Computed values

Al3Cu2Ag3 (space group R3m) was studied in HSE12s, where its electronic DOS in a window of about ±0.2 eV centered on the Fermi energy equals 0.249 states/eV per atom.